AMSET without the carriers' screening of phonons (r2SCAN's bands fitted to HSE06's, with spin-orbit coupling) run on Bi₂TeS₂ (No. 166) finished: n-type carrier mobility at 600 K computed with AMSET = 106 cm2/V·s, AMSET power factor at 600 K and optimal electron doping = 4.5 μW/(cm K²), Seebeck coefficient calculated with AMSET at 600 K and an electron concentration of 10¹⁹ cm⁻³ = -181 μV K⁻¹, maximum figure of merit zT under electron doping at 600 K using an assumed lattice thermal conductivity = 0.23, AMSET electron mobility along the second-best axis at 600 K = 151 cm2/V·s, Fröhlich scattering rate for electrons in the pristine material at 600 K = 93.4 per ps
AMSET, without screening, in r2SCAN with spin-orbit coupling run on SrLa2Se4 (I-42d), temperature: 600, carriers: electrons, doping: 19 finished: n-type carrier mobility at 600 K computed with AMSET = 4 cm2/V·s, Seebeck coefficient calculated with AMSET at 600 K and an electron concentration of 10¹⁹ cm⁻³ = -458 μV K⁻¹, AMSET power factor at 600 K and optimal electron doping = 6.9 μW/(cm K²)
AMSET without the carriers' screening of phonons (r2SCAN's bands fitted to HSE06's, with spin-orbit coupling) run on CaAg₂GeS₄ (No. 111) finished: n-type carrier mobility at 600 K computed with AMSET = 34 cm2/V·s, AMSET power factor at 600 K and optimal electron doping = 6.7 μW/(cm K²), Seebeck coefficient calculated with AMSET at 600 K and an electron concentration of 10¹⁹ cm⁻³ = -303 μV K⁻¹, maximum figure of merit zT under electron doping at 600 K using an assumed lattice thermal conductivity = 0.32, AMSET electron mobility along the second-best axis at 600 K = 33 cm2/V·s, Fröhlich scattering rate for electrons in the pristine material at 600 K = 122.0 per ps
AMSET without the carriers' screening of phonons (r2SCAN's bands fitted to HSE06's, with spin-orbit coupling) run on chalcopyrite zinc silicon arsenide (No. 122) finished: n-type carrier mobility at 600 K computed with AMSET = 192 cm2/V·s, AMSET power factor at 600 K and optimal electron doping = 67.8 μW/(cm K²), Seebeck coefficient calculated with AMSET at 600 K and an electron concentration of 10¹⁹ cm⁻³ = -387 μV K⁻¹, maximum figure of merit zT under electron doping at 600 K using an assumed lattice thermal conductivity = 1.65, AMSET electron mobility along the second-best axis at 600 K = 194 cm2/V·s, Fröhlich scattering rate for electrons in the pristine material at 600 K = 22.9 per ps
AMSET without the carriers' screening of phonons (r2SCAN's bands fitted to HSE06's, with spin-orbit coupling) run on IrSbTe (No. 198) finished: n-type carrier mobility at 600 K computed with AMSET = 38 cm2/V·s, AMSET power factor at 600 K and optimal electron doping = 26.4 μW/(cm K²), Seebeck coefficient calculated with AMSET at 600 K and an electron concentration of 10¹⁹ cm⁻³ = -379 μV K⁻¹, maximum figure of merit zT under electron doping at 600 K using an assumed lattice thermal conductivity = 0.73, AMSET electron mobility along the second-best axis at 600 K = 38 cm2/V·s, Fröhlich scattering rate for electrons in the pristine material at 600 K = 47.3 per ps
AMSET without the carriers' screening of phonons (r2SCAN's bands fitted to HSE06's, with spin-orbit coupling) run on CdZn₂O₃ (No. 9) finished: n-type carrier mobility at 600 K computed with AMSET = 72 cm2/V·s, AMSET power factor at 600 K and optimal electron doping = 3.4 μW/(cm K²), Seebeck coefficient calculated with AMSET at 600 K and an electron concentration of 10¹⁹ cm⁻³ = -186 μV K⁻¹, maximum figure of merit zT under electron doping at 600 K using an assumed lattice thermal conductivity = 0.17, AMSET electron mobility along the second-best axis at 600 K = 71 cm2/V·s, Fröhlich scattering rate for electrons in the pristine material at 600 K = 89.7 per ps
AMSET without the carriers' screening of phonons (r2SCAN's bands fitted to HSE06's, with spin-orbit coupling) run on ordered AgGaTe₀.₅S₁.₅ (No. 5) finished: n-type carrier mobility at 600 K computed with AMSET = 123 cm2/V·s, AMSET power factor at 600 K and optimal electron doping = 4.8 μW/(cm K²), Seebeck coefficient calculated with AMSET at 600 K and an electron concentration of 10¹⁹ cm⁻³ = -177 μV K⁻¹, maximum figure of merit zT under electron doping at 600 K using an assumed lattice thermal conductivity = 0.24, AMSET electron mobility along the second-best axis at 600 K = 120 cm2/V·s, Fröhlich scattering rate for electrons in the pristine material at 600 K = 70.8 per ps
AMSET without the carriers' screening of phonons (r2SCAN's bands fitted to HSE06's, with spin-orbit coupling) run on ordered AgGa₀.₅Al₀.₅Se₂ (No. 82) finished: n-type carrier mobility at 600 K computed with AMSET = 148 cm2/V·s, AMSET power factor at 600 K and optimal electron doping = 4.8 μW/(cm K²), Seebeck coefficient calculated with AMSET at 600 K and an electron concentration of 10¹⁹ cm⁻³ = -165 μV K⁻¹, maximum figure of merit zT under electron doping at 600 K using an assumed lattice thermal conductivity = 0.24, AMSET electron mobility along the second-best axis at 600 K = 141 cm2/V·s, Fröhlich scattering rate for electrons in the pristine material at 600 K = 66.9 per ps
AMSET without the carriers' screening of phonons (r2SCAN's bands fitted to HSE06's, with spin-orbit coupling) run on Al₂BiAs (No. 122) finished: n-type carrier mobility at 600 K computed with AMSET = 155 cm2/V·s, AMSET power factor at 600 K and optimal electron doping = 36.6 μW/(cm K²), Seebeck coefficient calculated with AMSET at 600 K and an electron concentration of 10¹⁹ cm⁻³ = -351 μV K⁻¹, maximum figure of merit zT under electron doping at 600 K using an assumed lattice thermal conductivity = 1.17, AMSET electron mobility along the second-best axis at 600 K = 179 cm2/V·s, Fröhlich scattering rate for electrons in the pristine material at 600 K = 27.9 per ps
AMSET, without screening, in r2SCAN with spin-orbit coupling run on sulvanite-type copper vanadium selenide, temperature: 600, carriers: electrons, doping: 19 finished: n-type carrier mobility at 600 K computed with AMSET = 10 cm2/V·s, Seebeck coefficient calculated with AMSET at 600 K and an electron concentration of 10¹⁹ cm⁻³ = -553 μV K⁻¹, AMSET power factor at 600 K and optimal electron doping = 13.3 μW/(cm K²)
AMSET without the carriers' screening of phonons (r2SCAN's bands fitted to HSE06's, with spin-orbit coupling) run on zinc-blende BePo (F-43m) finished: n-type carrier mobility at 600 K computed with AMSET = 151 cm2/V·s, AMSET power factor at 600 K and optimal electron doping = 36.7 μW/(cm K²), Seebeck coefficient calculated with AMSET at 600 K and an electron concentration of 10¹⁹ cm⁻³ = -374 μV K⁻¹, maximum figure of merit zT under electron doping at 600 K using an assumed lattice thermal conductivity = 1.21, AMSET electron mobility along the second-best axis at 600 K = 151 cm2/V·s, Fröhlich scattering rate for electrons in the pristine material at 600 K = 23.1 per ps
AMSET without the carriers' screening of phonons (r2SCAN's bands fitted to HSE06's, with spin-orbit coupling) run on AgCuCdSiSe₄ (No. 82) finished: n-type carrier mobility at 600 K computed with AMSET = 173 cm2/V·s, AMSET power factor at 600 K and optimal electron doping = 5.2 μW/(cm K²), Seebeck coefficient calculated with AMSET at 600 K and an electron concentration of 10¹⁹ cm⁻³ = -159 μV K⁻¹, maximum figure of merit zT under electron doping at 600 K using an assumed lattice thermal conductivity = 0.26, AMSET electron mobility along the second-best axis at 600 K = 174 cm2/V·s, Fröhlich scattering rate for electrons in the pristine material at 600 K = 60.4 per ps
AMSET without the carriers' screening of phonons (r2SCAN's bands fitted to HSE06's, with spin-orbit coupling) run on lithium gallium selenide (LiGaSe₂) (No. 33) finished: n-type carrier mobility at 600 K computed with AMSET = 44 cm2/V·s, AMSET power factor at 600 K and optimal electron doping = 2.8 μW/(cm K²), Seebeck coefficient calculated with AMSET at 600 K and an electron concentration of 10¹⁹ cm⁻³ = -223 μV K⁻¹, maximum figure of merit zT under electron doping at 600 K using an assumed lattice thermal conductivity = 0.15, AMSET electron mobility along the second-best axis at 600 K = 45 cm2/V·s, Fröhlich scattering rate for electrons in the pristine material at 600 K = 115.8 per ps
AMSET without the carriers' screening of phonons (r2SCAN's bands fitted to HSE06's, with spin-orbit coupling) run on BaSe₂S (No. 113) finished: n-type carrier mobility at 600 K computed with AMSET = 10 cm2/V·s, AMSET power factor at 600 K and optimal electron doping = 4.2 μW/(cm K²), Seebeck coefficient calculated with AMSET at 600 K and an electron concentration of 10¹⁹ cm⁻³ = -359 μV K⁻¹, maximum figure of merit zT under electron doping at 600 K using an assumed lattice thermal conductivity = 0.21, AMSET electron mobility along the second-best axis at 600 K = 11 cm2/V·s, Fröhlich scattering rate for electrons in the pristine material at 600 K = 303.3 per ps
AMSET without the carriers' screening of phonons (r2SCAN's bands fitted to HSE06's, with spin-orbit coupling) run on kesterite Ag2ZnGeS4 (I-4) finished: n-type carrier mobility at 600 K computed with AMSET = 93 cm2/V·s, AMSET power factor at 600 K and optimal electron doping = 4.4 μW/(cm K²), Seebeck coefficient calculated with AMSET at 600 K and an electron concentration of 10¹⁹ cm⁻³ = -193 μV K⁻¹, maximum figure of merit zT under electron doping at 600 K using an assumed lattice thermal conductivity = 0.22, AMSET electron mobility along the second-best axis at 600 K = 90 cm2/V·s, Fröhlich scattering rate for electrons in the pristine material at 600 K = 76.2 per ps
AMSET without the carriers' screening of phonons (r2SCAN's bands fitted to HSE06's, with spin-orbit coupling) run on chalcopyrite silver aluminum sulfide finished: n-type carrier mobility at 600 K computed with AMSET = 70 cm2/V·s, AMSET power factor at 600 K and optimal electron doping = 4.0 μW/(cm K²), Seebeck coefficient calculated with AMSET at 600 K and an electron concentration of 10¹⁹ cm⁻³ = -209 μV K⁻¹, maximum figure of merit zT under electron doping at 600 K using an assumed lattice thermal conductivity = 0.20, AMSET electron mobility along the second-best axis at 600 K = 67 cm2/V·s, Fröhlich scattering rate for electrons in the pristine material at 600 K = 89.7 per ps
AMSET without the carriers' screening of phonons (r2SCAN's bands fitted to HSE06's, with spin-orbit coupling) run on NaCuSe₂ (No. 14), temperature: 600, bands: hse06, carriers: electrons, doping: 19 finished: n-type carrier mobility at 600 K computed with AMSET = 26 cm2/V·s, AMSET electron mobility along the second-best axis at 600 K = 19 cm2/V·s, relative contribution of polar optical phonons to electron scattering in the pure crystal at 600 K = 95 %, Fröhlich scattering rate for electrons in the pristine material at 600 K = 91.1 per ps, AMSET carrier mobility at an n-type doping level of 10¹⁹ cm⁻³ and T = 600 K = 22 cm2/V·s, electrical conductivity σ calculated with AMSET for 10¹⁹ cm⁻³ electron doping at 600 K = 36 S/cm
AMSET without the carriers' screening of phonons (r2SCAN's bands fitted to HSE06's, with spin-orbit coupling) run on monoclinic SrBiO₃ finished: n-type carrier mobility at 600 K computed with AMSET = 23 cm2/V·s, AMSET power factor at 600 K and optimal electron doping = 5.5 μW/(cm K²), Seebeck coefficient calculated with AMSET at 600 K and an electron concentration of 10¹⁹ cm⁻³ = -262 μV K⁻¹, maximum figure of merit zT under electron doping at 600 K using an assumed lattice thermal conductivity = 0.20, AMSET electron mobility along the second-best axis at 600 K = 21 cm2/V·s, Fröhlich scattering rate for electrons in the pristine material at 600 K = 187.3 per ps
AMSET, without screening, in r2SCAN with spin-orbit coupling run on cinnabar-type mercury selenide, temperature: 600, carriers: electrons, doping: 19 finished: n-type carrier mobility at 600 K computed with AMSET = 24 cm2/V·s, Seebeck coefficient calculated with AMSET at 600 K and an electron concentration of 10¹⁹ cm⁻³ = -305 μV K⁻¹, AMSET power factor at 600 K and optimal electron doping = 7.1 μW/(cm K²)
AMSET without the carriers' screening of phonons (r2SCAN's bands fitted to HSE06's, with spin-orbit coupling) run on NaGaTe₂ (No. 140) finished: n-type carrier mobility at 600 K computed with AMSET = 49 cm2/V·s, AMSET power factor at 600 K and optimal electron doping = 4.2 μW/(cm K²), Seebeck coefficient calculated with AMSET at 600 K and an electron concentration of 10¹⁹ cm⁻³ = -216 μV K⁻¹, maximum figure of merit zT under electron doping at 600 K using an assumed lattice thermal conductivity = 0.20, AMSET electron mobility along the second-best axis at 600 K = 46 cm2/V·s, Fröhlich scattering rate for electrons in the pristine material at 600 K = 144.0 per ps
AMSET without the carriers' screening of phonons (r2SCAN's bands fitted to HSE06's, with spin-orbit coupling) run on ordered Mg₀.₅Cd₀.₅Se (No. 115) finished: n-type carrier mobility at 600 K computed with AMSET = 77 cm2/V·s, AMSET power factor at 600 K and optimal electron doping = 3.2 μW/(cm K²), Seebeck coefficient calculated with AMSET at 600 K and an electron concentration of 10¹⁹ cm⁻³ = -177 μV K⁻¹, maximum figure of merit zT under electron doping at 600 K using an assumed lattice thermal conductivity = 0.17, AMSET electron mobility along the second-best axis at 600 K = 79 cm2/V·s, Fröhlich scattering rate for electrons in the pristine material at 600 K = 119.6 per ps
AMSET without the carriers' screening of phonons (r2SCAN's bands fitted to HSE06's, with spin-orbit coupling) run on ZrSnSe4 (P-3m1), temperature: 600, bands: hse06, carriers: electrons, doping: 19 finished: n-type carrier mobility at 600 K computed with AMSET = 18 cm2/V·s, AMSET electron mobility along the second-best axis at 600 K = 25 cm2/V·s, relative contribution of polar optical phonons to electron scattering in the pure crystal at 600 K = 98 %, Fröhlich scattering rate for electrons in the pristine material at 600 K = 190.5 per ps, AMSET carrier mobility at an n-type doping level of 10¹⁹ cm⁻³ and T = 600 K = 17 cm2/V·s, electrical conductivity σ calculated with AMSET for 10¹⁹ cm⁻³ electron doping at 600 K = 28 S/cm
AMSET without the carriers' screening of phonons (r2SCAN's bands fitted to HSE06's, with spin-orbit coupling) run on PdSeS (No. 19) finished: n-type carrier mobility at 600 K computed with AMSET = 187 cm2/V·s, Seebeck coefficient calculated with AMSET at 600 K and an electron concentration of 10¹⁹ cm⁻³ = -412 μV K⁻¹, AMSET electron mobility along the second-best axis at 600 K = 181 cm2/V·s, Fröhlich scattering rate for electrons in the pristine material at 600 K = 13.7 per ps, relative contribution of polar optical phonons to electron scattering in the pure crystal at 600 K = 77 %, electrical conductivity σ calculated with AMSET for 10¹⁹ cm⁻³ electron doping at 600 K = 152 S/cm
AMSET without the carriers' screening of phonons (r2SCAN's bands fitted to HSE06's, with spin-orbit coupling) run on SrLa₂Te₄ (No. 122) finished: n-type carrier mobility at 600 K computed with AMSET = 14 cm2/V·s, AMSET power factor at 600 K and optimal electron doping = 12.8 μW/(cm K²), Seebeck coefficient calculated with AMSET at 600 K and an electron concentration of 10¹⁹ cm⁻³ = -351 μV K⁻¹, maximum figure of merit zT under electron doping at 600 K using an assumed lattice thermal conductivity = 0.39, AMSET electron mobility along the second-best axis at 600 K = 11 cm2/V·s, Fröhlich scattering rate for electrons in the pristine material at 600 K = 177.4 per ps